With derived from HSE06, and from the study of self-trapping (r2SCAN, with the carrier's self-interaction removed), with any spin-orbit correction, we obtain for Si3TeO9 in P6_3/m, no. 176 a calculated band gap, with any spin-orbit shift, less the depth of the self-trapped hole's level of 3.25 eV. Calculations on Cu4Zr6N6Se5 in R-3m with HSE06 yield a calculated band gap of 0.00 eV. Calculations on AlTaN2 in P6_3mc, no. 186 with r²SCAN yield a bulk modulus of 271 GPa. Calculations on Cu2PdO4 in C2/m, no. 12 with r²SCAN yield a shear modulus of 43 GPa and a Young's modulus of 114 GPa. With r2SCAN+rVV10, we obtain for Pm2Cd3F12 (0001) in P-3, no. 147 (remark: 4f levels left out) an ionization potential of 9.24 eV. Calculations on BaPd2Bi2 (103) in P2_1/m, no. 11 with r2SCAN+rVV10 yield a work function of 3.68 eV. With r²SCAN, we obtain for Ba2Pd3Ag8Cd6 (12-32) in R-3m, no. 166 a surface energy of 0.81 J/m2. Calculations on Hf4Zr3SbO16 in P1, no. 1 with r²SCAN yield a volume of 11.6 Å³/atom. With r²SCAN, we obtain for PbMg2O4 in Imma, no. 74 a formation energy of -2.09 eV/atom. With r2SCAN+rVV10, we obtain for BiCuSe2 in P3m1, no. 156 a density of 7.44 g/cm³, an energy above competing phases of 106 meV/atom, a cohesive energy of 3.25 eV/atom and a states at Fermi level of 0.23 per eV per atom. With r2SCAN+U, we obtain for MnTiO4 in P2_1/m, no. 11 (remark: the magnetic order is undecided) a magnetic moment of 0.00 μB/atom. Calculations on Cs2Sc5Th3As4Te6 in R-3m, no. 166 (compare: mixture) with LDA yield a volume in LDA of 27.44 Å³ per atom and a formation energy in LDA of -1.325 eV per atom. Calculations on Nb2Mo3O14 (010) in Cm, no. 8 with HSE06, as a correction to r2SCAN+rVV10 yield an ionisation energy by HSE06 of 9.44 eV and an electron affinity by HSE06 at the most stable face of 6.32 eV. With r2SCAN+rVV10, we obtain for RuCd7As16 in I222, no. 23 a shear modulus of 20 GPa and a Young's modulus of 53 GPa. With r²SCAN, we obtain for the (012) surface of Ac2Au in Pnma a work function of 2.72 eV. With r²SCAN, we obtain for AuGe2 in Cmcm, no. 63 a formation energy of 0.09 eV/atom.